DFT results

Al$_3$Ir (P6$_3$/mmc, #194) | r²SCAN-L | density of states N(E) averaged over approximately E$_F$ ± 0.4 eV: 0.209 states/eV per atom
GaIn$_4$Mg$_6$Ba$_6$Ge (P$\bar{6}$2m, #189) | vdW-DF-cx | density of states N(E) averaged over approximately E$_F$ ± 0.4 eV: 0.735 states/eV per atom
Ti3NSe (Cmcm), S substituting for Se, 1 in 6 | hybrid DFT (HSE06) | density of states N(E) averaged over approximately E$_F$ ± 0.4 eV: 0.418 states/eV per atom
Ag$_2$Co$_4$NbTi (P$\bar{4}$m2, #115), tungsten substituting for niobium, site fraction 1/4 | DFT (PBEsol) | density of states N(E) averaged over approximately E$_F$ ± 0.4 eV: 0.760 states/eV per atom | degree of spin polarisation around E$_F$: -17.15 % | total spin moment m$_s$ of the cell: 1.548 Bohr magnetons | maximum site-projected spin moment: 0.210 Bohr magnetons